Simulation summary

r2SCAN+rVV10 with HSE06 band edges run on tetragonal BaSe₃(001)/cubic LiCl(100) stack finished: barrier height for holes going from the film to the substrate = 1.47 eV, barrier height for electrons going from the substrate to the film = -4.57 eV
r2SCAN+rVV10 with HSE06 band edges run on scheelite-type SrZnF₄(112)/orthorhombic Cs₂S₃(110) stack finished: barrier height for holes going from the film to the substrate = -4.68 eV, barrier height for electrons going from the substrate to the film = 0.563 eV
r2SCAN+rVV10 with HSE06 band edges run on rhombohedral KErS₂(101̄1)/rhombohedral Sb₂Te₃(0001) stack (remark: 4f levels left out) finished: barrier height for holes going from the film to the substrate = -0.820 eV, barrier height for electrons going from the substrate to the film = 2.17 eV
r2SCAN+rVV10 with HSE06 band edges run on Pnma MoO3(100) on Pm-3m TlCl(100) finished: barrier height for holes going from the film to the substrate = -2.63 eV, barrier height for electrons going from the substrate to the film = -1.70 eV
r2SCAN+rVV10 with HSE06 band edges run on F-43m ZnS(110) on Fm-3m RbH(100), fit 3 finished: barrier height for holes going from the film to the substrate = -1.01 eV, barrier height for electrons going from the substrate to the film = -1.50 eV
r2SCAN+rVV10 with HSE06 band edges run on cubic Ar(100)/tetragonal RbAlF₄(001) stack finished: barrier height for holes going from the film to the substrate = -3.52 eV, barrier height for electrons going from the substrate to the film = -2.77 eV
r2SCAN+rVV10 with HSE06 band edges run on cubic KCl(100)/spinel ZnAl₂S₄(100) stack finished: barrier height for holes going from the film to the substrate = -0.788 eV, barrier height for electrons going from the substrate to the film = 2.39 eV
r2SCAN+rVV10 with HSE06 band edges run on Fm-3m KBr(100) on P212121 KAs(001) finished: barrier height for holes going from the film to the substrate = -4.02 eV, barrier height for electrons going from the substrate to the film = 0.151 eV